formula, symmetry, case, functional, remark, Eb (positive if bound) [eV]
Mo, Im-3m, "substitutional-interstitial Mn-C pair (Mn on the Mo site), 108-site cell, d_pair = 3.52 Å, 2 host neighbors in common, CN(C–Mo) = 6", PBEsol on rescaled r2SCAN geometries, "not checked against measurements; the functionals find different magnetic states; the interaction reaches far, so further shells and periodic images may matter", 0.067
Cu, Fm-3m, "substitutional-interstitial Ir-N pair (Ir on the Cu site), 108-site cell, d_pair = 4.07 Å, 1 host neighbor in common, CN(N–Cu) = 6", RPBE on rescaled r2SCAN geometries, not checked against measurements; may not be converged with the k-mesh, 0.011
Ru, P63/mmc, "Cu-Cl pair (Cu on Ru's site and Cl off-centre on a vacant Ru site), 96-site supercell, 2.73 Å apart, on lattice sites 2.65 Å apart, sharing 2 host neighbours, Cl beside 4 Ru", RPBE on rescaled r2SCAN geometries, the same calculation in r2SCAN missed its lab check on indium's pairs in Cu and Ag; may include binding to the vacancy beside Cl, 0.360